{"formula": "Mo(111): N2* → 2 N*", "xc": "rev-vdW-DF2", "N-N distance in the transition state (breaking bond) [Å]": 1.68, "magnitude of the transition state's imaginary frequency (rigid slab) [cm-1]": 520, "net Bader charge on the adsorbate in the transition state [e]": -1.91, "zero-point correction to the forward barrier [eV]": -0.04}
{"formula": "the reaction CH3N(CH)NH2* → CH3NCH* + NH2* on Rh(111)", "xc": "rev-vdW-DF2", "N-N distance in the transition state (breaking bond) [Å]": 1.87, "magnitude of the transition state's imaginary frequency (rigid slab) [cm-1]": 376, "net Bader charge on the adsorbate in the transition state [e]": -0.22, "zero-point correction to the forward barrier [eV]": -0.08}